Task: estimate the DFT-r2SCAN result for Rh2Ge3Te3 (space group R-3).
Answer: total magnetic moment per atom 0.0 μB per atom

Task: estimate the DFT-r2SCAN result for cubic Cs$_{2}$Sn$_{2}$W$_{3}$O$_{12}$ (space group P2$_{1}$3, cubic).
Answer: theoretical E$_{gap}$ 4.1 eV

Q: What does DFT-HSE06 give for tetragonal Be$_{4}$ThO$_{6}$ (space group I$\bar{4}$2m, tetragonal)?
A: The theoretical E$_{g}$^dir is 5.76 eV and the theoretical electronic band gap E$_{g}$ with SOC included is 5.55 eV.

Task: estimate the RPBE result for the (211) facet of cubic La$_{3}$Pd$_{12}$ThS$_{16}$ (space group Fm$\bar{3}$, cubic).
Answer: DFT (RPBE) adsorption energy for O* 0.52 eV, ΔE_CO* (RPBE) -0.80 eV and O adsorption energy minus CO adsorption energy (RPBE) 1.33 eV